We ran r²SCANh on tetragonal NiBi2O6 (P4_2/mnm) (remark: the magnetic order is undecided) and found that its largest atomic moment is 1.68 μB and its magnetisation is 0.00 T.
We ran r2SCAN on the (201) surface plane of tetragonal ZnNi6Mn (P4/mmm) and found that its surface energy is 2.0 J/m².
We ran r2SCAN on the (111) surface of MgV47N24 (Cm) and found that its surface energy is 2.8 J/m².
When kesterite SnMgCu2Se4 is calculated with the study of doping limits (r²SCAN, against HSE06's band edges), the n-type doping limit below the conduction-band bottom is 0.263 eV and the p-type doping limit above the valence-band top is 0.24 eV.
When the (001) surface plane of matlockite-type BiOI is calculated with HSE06, as a correction to r²SCAN+rVV10, the ionisation energy by HSE06 is 6.85 eV and the electron affinity by HSE06 is 4.42 eV.
When La2MgIrO6 (P21/c) is calculated with PBEsol, the net magnetic moment is 0.1 μB per atom.
We ran r²SCAN+rVV10 on tetragonal CaLiSb (P4/nmm) and found that its volume is 25 Å³ per atom.
We ran r²SCAN+D4 on LiPH2S2 (C2/m) and found that its volume is 17 Å³ per atom.